Computed values

Calculations on Mg₃Rh₃Ga (Cmmm) with r2SCAN yield a L* value of 77, an a* of 0.00, a b* of 3 and a C*ab of 3.
With r2SCAN, we obtain for ZrTaNb₂ (Fm3̄m) a L* value of 73, an a* of 14, a b* of -2 and a C*ab of 14.
Calculations on Heusler Ni2NbGa (Fm-3m) with r2SCAN yield a L* value of 75, an a* of -1, a b* of 0.00 and a C*ab of 1.
With r2SCAN, we obtain for Ba₂SrCaPt (P4/mmm) a L* value of 79, an a* of -5, a b* of 30 and a C*ab of 30.
With r2SCAN, we obtain for Mg₆PdIn₂ (P6̄2m) a L* value of 91, an a* of 2, a b* of 0.00 and a C*ab of 2.
Calculations on Ba₆Ag₅In (Immm) with r2SCAN yield a L* value of 65, an a* of -2, a b* of -18 and a C*ab of 18.
Calculations on AgInSn₂ (R3m) with r2SCAN yield a L* value of 88, an a* of 2, a b* of 1 and a C*ab of 2.
Calculations on WMo (Imma) with r2SCAN yield a L* value of 80, an a* of 0.00, a b* of 1 and a C*ab of 1.